Computed values

hydroxylated monoclinic HfO2(001), with 7.6 bridging OH per nm², surface O atom (bonded to H and 2 Hf; accepting an H bond from O; 0.2 Å below the adsorbate-free surface's top heavy atom) beside reacted HCl (split into Cl (on Hf) and H (on O)), coverage 0.95 per nm² | HSE06 ΔSCF on r²SCAN+rVV10 geometries (remark: its lab check passed, but had no case like this; other products may be lower) | core-level O 1s binding energy (from the vacuum level of the adsorbate-free surface, calibrated to one measured line) 537.06 eV | core-level O 1s binding-energy shift (relative to the substrate's own line) 1.75 eV
amorphous SiO₂ bearing 2.1 trimethylsiloxy (OSiMe3) groups and 2.1 OH per nm², O atom (in C2HF3O2; bonded to H and C; donating an H bond to O) of reacted CF3COOH (turned into C3H4F3O2 (with CH3 from the slab, on Si)), coverage = 0.69/nm2 | HSE06 ΔSCF on r²SCAN+rVV10 geometries (remark: its lab check passed, but had no case like this; one small patch, and a learned potential made the glass; the surface is metastable, as it has a lower form; other products may be lower) | core-level O 1s binding energy (from the vacuum level of the adsorbate-free surface, calibrated to one measured line) 537.95 eV | core-level O 1s binding-energy shift (relative to the substrate's own line) 0.41 eV